compound & space group & lab value & theory & G [GPa] & Young modulus [GPa] & Poisson's ratio & mass per unit volume [g/cm³] & bulk modulus [GPa] & elastic anisotropy index Aᵁ \\
\hline
tetragonal intermetallic CaPdIn$_6$ & P4/mmm & - & DFT-r2SCAN & 18.4 & 49.7 & 0.35 & 6.86 & 54.5 & 0.46 \\
SrZr4(PO4)6 & R-3 & Sr0.5Zr2(PO4)3 (alloy, R-3): density 3.33 g/cm³ (ceramic, X-ray density, XRD Rietveld refinement) & DFT-r2SCAN & 44.6 & 108 & 0.21 & 3.28 & 58.2 & 1.1 \\
hexagonal barium copper gold antimonide Ba$_2$CuAuSb$_2$ & P$\bar{6}$m2 & - & r2SCAN+rVV10 & 31.6 & 78.9 & 0.25 & 7.23 & 50.1 & 0.20 \\
ErCu(TeO3)2Br & P2_1/c & - & DFT-r2SCAN & 30.9 & 77.9 & 0.26 & 5.97 & 48.8 & 1.1 \\